DFT results

We ran r2SCAN meta-GGA on diffusion of the interstitial O along the coincidence interface of RuAl(110) with N-terminated TiN(111) (matched at 13:21 surface cells, rotated by 11.3°, TiN strained by 1.7% and -1.2%) (remark: this method missed its lab check; an idealized interface; metastable, as the host can rebuild around the defect) and found that its segregation energy referenced to the identical defect in bulk RuAl (negative values favor segregation) is -0.61 eV.
We ran RPBE on diffusion of the interstitial C along the coincidence interface of RuAl(110) with Ta-terminated WC-type TaN(0001) (matched at 6:10 surface cells, rotated by 24.7°, TaN strained by 1.6% and -0.5%) (remark: the same calculation in r2SCAN missed its lab check; an idealized interface) and found that its segregation energy referenced to the identical defect in bulk RuAl (negative values favor segregation) is -1.23 eV.
We ran RPBE on diffusion of the interstitial C along the coincidence interface of RuAl(110) with Si-terminated 3C-SiC(111) (matched at 13:20 surface cells, rotated by 16.1°, SiC strained by 0.8% and -1.3%) (remark: the same calculation in r2SCAN missed its lab check; an idealized interface) and found that its segregation energy referenced to the identical defect in bulk RuAl (negative values favor segregation) is -0.10 eV.